First-principles data

r2SCAN gives MgTi4N5 (magnesium titanium nitride) (space group Immm, no. 71) an elastic Debye temperature of 987.1 K.
HSE06 gives Zn3PbHg2S6 (zinc lead mercury sulfide) (space group P1, no. 1) an elastic Debye temperature of 196.6 K.
PBEsol gives ordered Ba0.25Ca0.75O (space group Pm-3m, no. 221) (in the SrCa3O4 lattice) an elastic Debye temperature of 531.3 K.
rigid-ion Morse (force field) gives Mg4Zn3O7 (magnesium zinc oxide) (space group R3m, no. 160) an elastic Debye temperature of 711.2 K.